First-principles data

Ar at the symmetric Σ17 [001] tilt grain boundary with (530) boundary plane in bcc Mo (substituting for Mo 0.6 Å from the boundary plane, one solute atom per 0.87 nm²) was studied in r²SCAN (remark: this method missed its lab check; the solute relaxes over 1 Å off that site), where its segregation energy from a substitutional site in bulk Mo (negative if bound) equals -1.96 eV.